First-principles data

At the r²SCAN+rVV10 level, a-ZnO–HfO2–In2O3 (76 mol% ZnO, 19.8 mol% HfO2, 4.2 mol% In2O3) (remark: a learned potential made the glass; this method failed its lab check; its conductivities tend to be low) shows a thermal conductivity (Allen-Feldman, 300 K) of 0.753 W/m-K and a thermal diffusivity coefficient at room temperature of 0.283 mm²/s.
At the r²SCAN+rVV10 level, amorphous La56Al44 oxynitride with 30% N (remark: a learned potential made the glass; this method failed its lab check; its conductivities tend to be low) shows a thermal conductivity (Allen-Feldman, 300 K) of 0.750 W/m-K and a thermal diffusivity coefficient at room temperature of 0.357 mm²/s.
At the r²SCAN+rVV10 level, a-SnO2–Al2O3–In2O3–Ga2O3 (50.7 mol% SnO2, 23.9 mol% Al2O3, 14.9 mol% In2O3, 10.4 mol% Ga2O3) (remark: a learned potential made the glass; this method failed its lab check; its conductivities tend to be low) shows a thermal conductivity (Allen-Feldman, 300 K) of 0.844 W/m-K and a thermal diffusivity coefficient at room temperature of 0.339 mm²/s.
At the r²SCAN+rVV10 level, amorphous C54Si46 at 2.572 g/cm³ (remark: a learned potential made the glass; the glass is under strong stress; this method failed its lab check; its conductivities tend to be low) shows a thermal conductivity (Allen-Feldman, 300 K) of 1.31 W/m-K and a thermal diffusivity coefficient at room temperature of 0.652 mm²/s.
According to r²SCAN+rVV10, a-Si0.5Al0.32Hf0.18O0.74N0.74 (remark: a learned potential made the glass; this method failed its lab check; its conductivities tend to be low) has a thermal conductivity (Allen-Feldman, 300 K) of 0.919 W/m-K and a thermal diffusivity coefficient at room temperature of 0.427 mm²/s.
At the r²SCAN+rVV10 level, amorphous Ge31Se69 (remark: a learned potential made the glass; this method failed its lab check; its conductivities tend to be low) shows a thermal conductivity (Allen-Feldman, 300 K) of 0.153 W/m-K and a thermal diffusivity coefficient at room temperature of 0.121 mm²/s.
At the r²SCAN+rVV10 level, a-Al0.6Si0.4O0.68N0.68 (remark: a learned potential made the glass; this method failed its lab check; its conductivities tend to be low) shows a thermal conductivity (Allen-Feldman, 300 K) of 1.37 W/m-K and a thermal diffusivity coefficient at room temperature of 0.609 mm²/s.
According to r²SCAN+rVV10, a-La2O3–Al2O3–ZrO2 (50 mol% La2O3, 38.7 mol% Al2O3, 11.3 mol% ZrO2) (remark: a learned potential made the glass; this method failed its lab check; its conductivities tend to be low) has a thermal conductivity (Allen-Feldman, 300 K) of 0.763 W/m-K and a thermal diffusivity coefficient at room temperature of 0.349 mm²/s.
According to r²SCAN+rVV10, amorphous Hf56Al35Si9 oxynitride with 30% N (remark: a learned potential made the glass; this method failed its lab check; its conductivities tend to be low) has a thermal conductivity (Allen-Feldman, 300 K) of 0.808 W/m-K and a thermal diffusivity coefficient at room temperature of 0.331 mm²/s.
At the r²SCAN+rVV10 level, a-C46N30Si24 (density 2.791 g/cm³) (remark: a learned potential made the glass; this method failed its lab check; its conductivities tend to be low) shows a thermal conductivity (Allen-Feldman, 300 K) of 1.45 W/m-K and a thermal diffusivity coefficient at room temperature of 0.731 mm²/s.
At the r²SCAN+rVV10 level, amorphous In54Zn46 oxide (remark: a learned potential made the glass; this method failed its lab check; its conductivities tend to be low) shows a thermal conductivity (Allen-Feldman, 300 K) of 0.805 W/m-K and a thermal diffusivity coefficient at room temperature of 0.309 mm²/s.
At the r²SCAN+rVV10 level, a-Hf0.73Lu0.16Al0.11O0.75N0.75 (remark: a learned potential made the glass; this method failed its lab check; its conductivities tend to be low) shows a thermal conductivity (Allen-Feldman, 300 K) of 0.763 W/m-K and a thermal diffusivity coefficient at room temperature of 0.317 mm²/s.
At the r²SCAN+rVV10 level, a-S40Ge30Se30 (remark: a learned potential made the glass; this method failed its lab check; its conductivities tend to be low) shows a thermal conductivity (Allen-Feldman, 300 K) of 0.165 W/m-K and a thermal diffusivity coefficient at room temperature of 0.129 mm²/s.
At the r²SCAN+rVV10 level, a-Si0.58Al0.42O1.13N0.44 (remark: a learned potential made the glass; this method failed its lab check; its conductivities tend to be low) shows a thermal conductivity (Allen-Feldman, 300 K) of 1.19 W/m-K and a thermal diffusivity coefficient at room temperature of 0.559 mm²/s.
According to r²SCAN+rVV10, a-SnO2–HfO2–In2O3 (82.1 mol% SnO2, 15.4 mol% HfO2, 2.6 mol% In2O3) (remark: a learned potential made the glass; this method failed its lab check; its conductivities tend to be low) has a thermal conductivity (Allen-Feldman, 300 K) of 0.823 W/m-K and a thermal diffusivity coefficient at room temperature of 0.334 mm²/s.
At the r²SCAN+rVV10 level, a-HfO2–TiO2–ZrO2 (51 mol% HfO2, 39 mol% TiO2, 10 mol% ZrO2) (remark: a learned potential made the glass; this method failed its lab check; its conductivities tend to be low) shows a thermal conductivity (Allen-Feldman, 300 K) of 0.885 W/m-K and a thermal diffusivity coefficient at room temperature of 0.347 mm²/s.